Computed values

[DFT (PBEsol)] Fe_6 on clean MgO(100), lowest-energy isomer identified, without surface reaction (remark: the same calculation in r2SCAN+rVV10 missed its lab check; a larger cell may hold a lower, longer shape): splitting energy into 4-atom + 2-atom adsorbed clusters = 3.37 eV
[DFT (PBEsol)] 6-atom ruthenium cluster supported on β-Si3N4(10-10) bearing 4.5 NH2 and 4.5 NH per square nanometre, lowest-energy isomer identified, without surface reaction (remark: the same calculation in r2SCAN+rVV10 missed its lab check; rests on an intact structure that is metastable against reacting with the surface; the flat form isn't level): splitting energy into 4-atom + 2-atom adsorbed clusters = 5.20 eV
[HSE06+D3(BJ)//r2SCAN+rVV10] adsorbed molybdenum cluster of 6 atoms on single-layer MoTe2, lowest-energy isomer identified, without surface reaction (remark: the same calculation in r2SCAN+rVV10 missed its lab check; rests on an intact structure that is metastable against reacting with the surface; the program warned about an electronic state): splitting energy into 4-atom + 2-atom adsorbed clusters = 3.12 eV